DFT results

Na3GaSiO5 (Pna21), gap: HSE06, wavelength: 589, thickness: 500; r2SCAN meta-GGA; calculated Kane energy at the minimum direct band gap: 0.02 eV
rhombohedral Li5Zn2N3 (R-3m), gap: HSE06, wavelength: 589, thickness: 500; r2SCAN meta-GGA; calculated Kane energy at the minimum direct band gap: 0.00 eV
monoclinic AgHgVO4 (C2/c), gap: HSE06, wavelength: 352, thickness: 500; r2SCAN meta-GGA; calculated Kane energy at the minimum direct band gap: 0.01 eV
CsNd2CuSe4 (Cmcm), gap: HSE06, wavelength: 589, thickness: 500; r2SCAN meta-GGA (remark: 4f levels left out); calculated Kane energy at the minimum direct band gap: 0.00 eV
orthorhombic AgSbO3 (Pmma), gap: HSE06, wavelength: 589, thickness: 500; r2SCAN meta-GGA; calculated Kane energy at the minimum direct band gap: 0.00 eV
tetragonal K2TaNbO6 (P4mm), gap: HSE06, wavelength: 589, thickness: 500; r2SCAN meta-GGA; calculated Kane energy at the minimum direct band gap: 3.50 eV
LiBaAl3N4 (P42/m), gap: HSE06, wavelength: 589, thickness: 500; r2SCAN meta-GGA; calculated Kane energy at the minimum direct band gap: 0.13 eV